Computed values

[DFT-PBEsol] isolated Ir adatom on Rh(111) under 1.5% biaxial tensile strain (remark: functionals disagree on its spin): d(ad–Rh), shortest, most stable site = 2.38 Å, vertical distance above the outermost atom of the clean surface, at the minimum-energy site = 1.63 Å, Bader charge q in the most favorable site = -0.12 e, absolute Hirshfeld spin moment of the adatom at its most stable site = 0.00 μB, ΔE_hcp-fcc = -0.156 eV